Hf in P6_3/mmc, No. 194, Nb at a substitutional site by optB86b-vdW on r2SCAN geometries (remark: not checked against measurements) -> solution energy of Nb relative to bulk Nb 0.57 eV
hydroxylated anatase TiO2(001) slab with 4.7 terminally bound OH per nm² of surface, Cl atom (bonded to Al; accepting an H bond from O; one of 3 alike) of intact adsorbed AlCl3, adsorbed at an areal density of 0.78/nm² by r2SCAN+rVV10 (remark: the real surface's full reconstruction is left out) -> length of the Cl–Al bond 2.13 Å, acceptor···H separation in the H bond accepted from O–H 2.27 Å, perpendicular height above the outermost heavy atom of the adsorbate-free substrate 2.0 Å